DFT results

## cubic BaSr(001) surface [Fd3̄m], 9.6 Å thick film
MACE-MPA-0 (machine-learned potential) results
surface energy: 0.28 J m⁻²

## monoclinic Ta₅Co [C2/m]
PBEsol results
lattice parameter along the a axis: 10.12 Å
unit-cell parameter b: 3.256 Å
lattice constant c: 6.290 Å
D_calc: 16.27 g/cm³
⟨dNN⟩: 2.730 Å
β angle of the conventional unit cell: 108.4 degrees